First-principles data

PET-OMAD-S (machine-learned potential) predicts that the (110) surface of Ta2S3 (space group P21/m) (5.7 Å film) has a surface energy of 0.5 J m-2.
DFT (r2SCAN) predicts that CoAsTe (space group #198) has an effective mass of electrons of 2.17 mₑ.
PET-MAD-S 1.6+D3(BJ) (machine-learned potential) predicts that CuInSnTeSe3 (space group #1) has a VRH shear modulus G of 17.84 GPa, an E_Hill of 45.74 GPa, a highest phonon frequency at q = 0 for the cell used in the calculation of 221.5 cm^-1, a CuInSnTe4–CuInSnSe4 mixing energy (I-4 endmembers as reference) of 6.635 meV atom⁻¹, a Poisson's ratio νH in the Hill approximation of 0.282 and a vL (polycrystal) of 3.218 km s⁻¹.
r2SCAN+SOC gives a neutral Y vacancy (next to 3 S and 3 Se) in Y8PtSe3S4 (space group #166) (cell size N_atoms = 64) a density of states within about 0.4 eV of the Fermi energy of 0.419 states/eV per atom.